Bi2SnO5 (Cmc21, #36) | DFT (PBEsol) | heat of formation -1.39 eV per atom